Computed values

Zn2Cd3S3Te2 [C2]; DFT-r2SCAN; static permittivity: 10.3
B3 CaO; rigid-ion Morse (force field); energy relative to the rocksalt structure: 323.8 meV/atom
KSrHgSb [F-43m]; PET-MAD-S 1.6 (machine-learned potential) (remark: without LO-TO splitting); top optical phonon: 137 cm⁻¹
PtTe2 [Pa-3]; PET-OMAD-S (machine-learned potential); longitudinal speed of sound in a polycrystal: 3.405 km/s; transverse speed of sound in a polycrystal: 1.299 km/s; elastic Debye temperature: 152.3 K